Calculated properties

Crystal  Space group  Case  Method  Calculated smallest direct gap [eV]
In3GaAl2Sb6  P-4m2  -2% biaxial strain in the (001) plane  DFT (PBEsol)  0.237